First-principles data

| formula | space group | system | measured | theory | remark | result |
|---|---|---|---|---|---|---|
| wurtzite magnesium monoxide | - | - | MgO (fcc, Fm-3m): formation enthalpy = -143.84 kcal/mol (298 K) | DFT-LDA | doubtful: it includes the strain energy of another functional's geometry | ΔEf -3.0 eV per atom |
| ThRh2 | P63/mmc | (10-10) surface, thickness t = 12.1 Å | - | GGA-PBEsol | - | vacuum work function 3.4 eV |
| FeNiSi | Cmcm | - | - | GGA-PBEsol | not the ground state | mean interatomic distance between nickel and its 14 nearest neighbouring atoms 2.576 Å |
| GeWO5 | Cm | - | - | GGA-PBEsol | - | mean atomic volume 12 Å³ per atom |